Computed values

compound, symmetry, theory, lattice constant a [Å], lattice parameter c [Å], experiment
Nb₂AlC MAX phase, "P6₃/mmc, hexagonal", optB86b-vdW, 3.105, 13.903, "a = 3.1, c = 13.8 Å (MAX phase)"